DFT results

Crystal; Symmetry; Method; Remark; Mixing energy relative to Al₂PSb and Ga₂PSb in the I4̄2d structure [meV atom⁻¹]
AlGaPSb; Cc; LDA (VWN); doubtful: it includes the strain energy of another functional's geometry; 3.659